Simulation summary

AlMnS₄Y (#74), Sn replacing Al (Sn_Al), 1 in every 4 substituted by LDA (remark: not the ground state; doubtful: the moment doesn't fit the electron count, so bands are partly filled on this k-mesh) => M_tot per cell 19.12 μB, maximum local spin moment 4.129 μB
La₂MgO₆V (#148), (112̄0)-oriented surface, 11.1 Å thick layer by HSE06 => IP 5.48 eV